With ωB97X-D3(BJ), we obtain for gaseous WHEt5 (name: pentaethylhydridotungsten) a charge on the W atom from Hirshfeld population analysis (HPA) of 0.51 e, a Hirshfeld charge of the lone H atom attached to the central W atom of -0.05 e, a least positive Hirshfeld charge on one ethyl ligand of -0.12 e and a most positive Hirshfeld charge on one ethyl ligand of -0.03 e.